Task: estimate the r2SCAN + Kubo-Greenwood on PBEsol geometries result for randomly placed Ge atoms on Ta sites in Ta in Im-3m (3.0 per 100 lattice sites, atoms at rest, averaged over directions).
Answer: residual (zero-temperature) resistivity 17.0 μΩ·cm and concentration-normalised residual resistivity of the defects 5.7 μΩ cm per % of sites

Q: What does HSE06 give for V_O + 2 F near the a-ZrO2/a-SiO2 interface (1.2 Å into the amorphous ZrO2 from interface 1) (remark: one site in one model; not checked against measurements)?
A: The passivation energy gain relative to 2 free F atoms (positive = bound), for charge 0 both with and without the added atoms is 11.79 eV and the E_b relative to 2 free F atoms (positive if bound), E_F at the CBM of a-ZrO2 is 11.79 eV.

Task: estimate the r2SCAN on HSE06 geometries result for Pd on Hf's site in monoclinic HfO2 in P21/c (charge +1, spin 1/2, about C1 symmetry, nucleus: O with 3 Hf at 2.04 to 2.18 Å, 2.72 Å from the atom with the most spin).
Answer: eQV_zz/h at the ¹⁷O nucleus 1.36 MHz and net spin within the atom's Voronoi cell 0.074 electrons

Q: What does r2SCAN give for IrAl(110) / TaN(0001) (WC type, Ta-terminated) coincidence interface containing interstitial F (one solute atom per 1.14 nm², matched at 9:16 surface cells, rotated by 5.9°, TaN strained by -0.4% and -4.2%) (remark: not checked against measurements; an idealized interface, with no sites tried inside the TaN)?
A: The segregation energy for the energetically preferred site, interstitial solute in bulk IrAl as reference (negative = stable segregation) is -2.90 eV.

Q: What does transition-state theory on r2SCAN+rVV10 give for a stepped Ag(100) surface with a single Mo adatom at a close-packed step (remark: this method missed its lab check on barriers; the adatom is metastable, as it's lower once it enters or rearranges the surface)?
A: The hopping rate per path along the step edge, at its foot, at 25 °C is 2.6e+07 s⁻¹, the hopping rate per path along the step edge, at its foot, at 100 °C is 2.6e+08 s⁻¹, the hopping rate per path along the step edge, at its foot, at 250 °C is 3.6e+09 s⁻¹ and the hopping rate per path along the step edge, at its foot, at 400 °C is 1.5e+10 s⁻¹.

Q: What does PBEsol give for B/La co-substituted wurtzite AlN with cation-site fractions of 12.5% B and 12.5% La (stress-free, one quasi-random Al36B6La6N48 cell, lowest unconstrained path found for polarization reversal in 48 formula units) (remark: not checked against measurements)?
A: The energy barrier to polarisation reversal, ΔE_b is 31.8 meV per formula unit.

Task: estimate the ωB97X-D3(BJ) result for gaseous Zr(NHMe)(NMe2)3⁺ (doublet, cation of: tris(dimethylamido)(methylamido)zirconium).
Answer: shortest center-to-ligand Zr-N distance 1.998 Å, max. central atom-ligand distance d(Zr-N) 2.272 Å, smallest angle subtended at zirconium by two bonded nitrogen atoms 100 ° and maximum bond angle θ(N-Zr-N) 116 °

Task: estimate the HSE06 on r2SCAN geometries result for an O atom (bonded to 2 In and 1 Ga; 2.97 Å from the defect) at interstitial H (charge -1; as a hydroxyl; nearest metals In at 2.6 Å, In at 2.8 Å, In at 2.8 Å, In at 2.8 Å and Ga at 2.8 Å) in amorphous indium gallium oxide with an atomic In:Ga ratio of 2:1 (remark: such values missed their lab check; a learned potential made the glass; metals trap two of the electrons, and in HSE06 such forms are almost never as stable as charge +1; includes a lasting rearrangement of the glass; the sign means little, as η is near 1).
Answer: C_Q (e²qQ/h) of ¹⁷O 3.62 MHz

Q: What does LAK ΔSCF on r2SCAN geometries give for an O atom (neighbours In at 2.06 Å (which has 5 O), In at 2.14 Å (5 O), In at 2.14 Å (5 O)) in amorphous indium gallium oxide with an atomic In:Ga ratio of 3:1 (defect-free, quenched sample 8) (remark: not checked against measurements; a learned potential made the glass)?
A: The O 1s binding energy relative to the average for oxygen in the defect-free film is -0.35 eV.

Task: estimate the HSE06 on r2SCAN geometries result for an O atom (bonded to 2 In and 2 Zn; 2.46 Å from the defect) at interstitial H (charge -1; as H on metal; nearest metals Zn at 1.7 Å, Ga at 2.0 Å, In at 2.2 Å, In at 2.3 Å and Zn at 2.9 Å) in amorphous In-Ga-Zn oxide (In:Ga:Zn = 2:3:1) (remark: such values missed their lab check; a learned potential made the glass; usually not the lowest form at this charge).
Answer: C_Q (e²qQ/h) of ¹⁷O 1.81 MHz

Task: estimate the RPBE on rescaled r2SCAN geometries result for interstitial I in TaN in P-62m (another low site, I takes a site of N and pushes that atom out, I next to 5 Ta and 5 N, host Ta/N displaced off the lattice sites, 0.41 Å from the nearest ideal N site) (remark: not checked against measurements; the small cell strains the interstitial, raising its energy).
Answer: relative energy (above r2SCAN's most stable site, which has I next to 5 Ta and 5 N, host Ta/N displaced off the lattice sites; without zero-point energy) 0.07 eV

Q: What does HSE06-D3(BJ)//r2SCAN+rVV10 give for the reaction Si3H8(g) → SiH(SiH3)2* + H* (dissociative adsorption) at two top atoms that face each other across a trough (bare Si and bare Si) on otherwise H-covered Si(110) (1.25 nm² cell) (remark: r2SCAN+rVV10 missed its lab check on barriers; the saddle may be that of another motion)?
A: The activation energy from the adsorbed state is 0.04 eV, the apparent activation energy (TS relative to the separated reactants) is -0.57 eV, the reverse barrier height E_b,rev is 2.27 eV and the overall barrier height, largest energy difference between any state and a later, higher one is 0.04 eV.

Task: estimate the DD-RSH-CAM result for S on Sb's site in Al4Sb3As in P-43m (an ordered alloy) (remark: spin-orbit coupling matters here, and is left out; a charge may not be stable; this method missed its lab check).
Answer: trap level E_t − E_v (+/-) 1.44 eV and trap depth E_c − E_t (+/-) 0.03 eV

Q: What does rev-vdW-DF2 give for an ordered monolayer of the amine C10H6F17N (R-NH2 → RNH2*, R = 1H,1H,2H,2H-perfluorodecyl) on bare Ir(111) surface (3.14 molecules per nm², 2 per cell) (remark: this kind of calculation missed its lab check; such changes were mostly too negative)?
A: The ΔΦ is -1.69 eV.

Q: What does HSE06+D3(BJ)//r2SCAN+rVV10 give for a 1T-SnS2-monolayer-supported Pd6 cluster (lowest form found, unreacted with the surface) (remark: the same calculation in r2SCAN+rVV10 missed its lab check; a larger cell may hold a lower, longer shape; rests on an intact structure that is metastable against reacting with the surface; the flat form isn't level)?
A: The binding energy per atom relative to isolated adatoms (positive = bound) is -0.29 eV, the per-atom atomisation energy of the adsorbed cluster into gas-phase atoms, leaving the clean slab is 2.82 eV and the reaction energy for dissociation into adsorbed fragments of 4 and 2 atoms is 0.33 eV.

Q: What does DD-PBE0 on HSE06 geometries give for a Si–Si defect pair (Si(Hf)–Si(Hf)) in tetragonal HfSiO4 (hafnium(IV) silicate) in I41/amd (charge +3, spin 3/2, about C1 symmetry, nucleus: O with 1 Si at 1.64 Å and 2 Hf at 2.15 to 2.22 Å, 4.43 Å from the atom with the most spin)?
A: The ¹⁷O isotropic hyperfine coupling constant is -3.95 MHz, the anisotropic ¹⁷O hyperfine coupling constant b (A∥ = a + 2b) is -3.70 MHz, the eQV_zz/h at the ¹⁷O nucleus is -2.46 MHz and the net spin within the atom's Voronoi cell is 0.059 electrons.

Task: estimate the PBEsol on HSE06 geometries result for C on Si's site (charge -1; spin moment 1 μB; 2.3 Å into the 4H-SiC from the interface; nearest its centre are C at 0.0 Å, C at 1.6 Å and C at 1.6 Å) in a stack of SiO2/4H-SiC(1-100) (remark: atoms' shifts narrowly missed their lab check; one small model of the interface).
Answer: initial-state ΔBE(Si 2p) due to the defect (single atom, lower ΔBE of 2 site types 3.0 Å from defect center) -0.35 eV, defect-induced Si 2p BE shift without final-state effects (mean of 2 atoms 3.0 Å from the defect center, higher signed value of the 2 site types there) -0.28 eV, initial-state O 1s binding energy shift due to the defect, for a single atom 3.1 Å from the defect centre -0.46 eV, mean initial-state C 1s core-electron binding energy shift (ΔCEBE) induced by the defect on 2 atoms lying 3.2 Å from its centre -0.42 eV and initial-state Si 2p binding energy shift due to the defect, for a single atom 3.2 Å from the defect centre -0.19 eV

Q: What does rev-vdW-DF2 give for CO2 adsorbed on Ni-terminated δ-Ni2Si(100) (axes b < a < c) precovered with 5.7 CO per nm² (1.05 nm² cell)?
A: The q_Bader(ads) is -0.03 e, the adsorbate-induced work function change is -0.06 eV and the upper end of the adsorbate's harmonic vibrational spectrum is 2333 1/cm.

Q: What does DD-PBE0 on HSE06 geometries give for Ru replacing Zr in monoclinic zirconium(IV) oxide in P21/c (charge -3, spin 1/2, about C1 symmetry, nucleus: Zr with 7 O at 1.98 to 2.30 Å, 3.65 Å from the atom with the most spin) (remark: hardly checked against measurements for such a metal; this charge is never the stable one; the isotropic part lacks core polarization)?
A: The b(⁹¹Zr) (axial hf coupling, A∥ = a + 2b) is -0.46 MHz.

Q: What does DD-RSH-CAM give for Ir replacing Mg in rutile magnesium difluoride (remark: spin-orbit coupling matters here, and is left out; less sure for a partly filled d or f shell; the carriers may be the host's own; a charge may not be stable; the host's gap may be too wide)?
A: The trap level E_t − E_v (3+/2+) is 2.28 eV and the trap depth E_c − E_t (3+/2+) is 11.93 eV.

Task: estimate the r2SCAN+rVV10 result for an isolated Bi adatom on single-layer WSe2 (remark: this method missed its lab check on barriers).
Answer: hopping diffusion barrier E_hop along the lowest-barrier direction 0.016 eV

Task: estimate the PBEsol on HSE06 geometries result for an O vacancy (charge 0; 1.1 Å into the amorphous In3GaZn2O8 from the interface; nearest its centre are Ga at 1.8 Å, In at 1.9 Å and O at 2.7 Å) in a stack of Al2O3 on In3GaZn2O8 (both amorphous) (remark: atoms' shifts narrowly missed their lab check; one small model of the interface; includes a wider rearrangement of the stack; atoms move off their sites).
Answer: initial-state Al 2p binding energy shift due to the defect, for a single atom 2.9 Å from the defect centre -0.03 eV, initial-state O 1s binding energy shift due to the defect, for a single atom 3.0 Å from the defect centre -0.27 eV, initial-state O 1s binding energy shift due to the defect, for a single atom 3.1 Å from the defect centre -0.49 eV, initial-state O 1s binding energy shift due to the defect, for a single atom 3.2 Å from the defect centre -0.80 eV, initial-state O 1s binding energy shift due to the defect, for a single atom 3.3 Å from the defect centre -0.59 eV and initial-state Al 2p binding energy shift due to the defect, for a single atom 3.3 Å from the defect centre -0.28 eV

Task: estimate the r2SCAN on r2SCAN+rVV10 geometries result for a P atom (bonded to 3 O and C) of intact adsorbed BuPO3H2 on Ru(0001), with a quarter layer of O in hcp hollows (2×2) (coverage 0.57 per nm²).
Answer: P Bader charge (ground state) 3.44 e, final-state Bader charge of P, including the core-hole charge 2.78 e and Bader electron gain ΔN of the adsorbate in response to core ionization (overestimates the transferred charge) 0.31

Task: estimate the PW6B95-D3(BJ)//ωB97X-D3(BJ) result for the exchange reaction Rh(CH2CHCH2)3(g) + Zn(C2H5)2(g) → Rh(CH2CHCH2)2(C2H5)(g) + Zn(CH2CHCH2)(C2H5)(g) (remark: not checked against measurements; the saddle lies below the separated products; part of the path wasn't followed, so the barrier may be higher; a lower saddle may exist).
Answer: activation enthalpy ΔH‡ at 298 K for the singlet pathway from isolated reactants 25.3 kJ/mol